r-BN in R3m, nanosheet, 3 ML
functional: HSE06@PBE
remark: doubtful
electron affinity (EA): 0.85 eV
measured: BN (cubic, F-43m): electron affinity = -0.3 eV

monoclinic NbTa₂C₃ in C2/m
functional: optB88-vdW
density of electronic states g(E) within roughly 0.4 eV on either side of the Fermi level: 0.330 states/eV per atom

orthorhombic TaTlS₃ in Pnma
functional: PET-OMat-S (machine-learned potential)
formation energy: -0.81 eV/atom

orthorhombic PbCa₂O₄ in Pbam, neutral Pb vacancy (V_{Pb}), 28 atoms per supercell
functional: PBEsol+U+D3
total spin moment per cell: 4 μB
largest local magnetic moment (spin contribution): 0.710 μB